Simulation summary

crystal	space group	system	theory	remark	result
silicon pyrophosphate (SiP2O7)	P63/m	H interstitial	the study of a defect (r2SCAN, against HSE06's band edges)	-	energy of formation of the defect with the Fermi energy at the gap centre, in the growth limit that favours it 2.13 eV
AgCoSc2Sn2	P21/m	-	r2SCAN+rVV10	the magnetic order is undecided	total magnetic moment per atom 0.00 Bohr magnetons per atom
Au4Bi2O5	Pnna	ion: Cu, by: interstitial, directions: 1	a learned potential (on structures that it relaxed and DFT didn't)	-	lowest barrier to long-range interstitial Cu migration from a machine-learned interatomic potential 1.004 eV
In31MnP32	P-43m	-	r2SCAN	-	rigidity modulus 29 GPa; Young's modulus E 77 GPa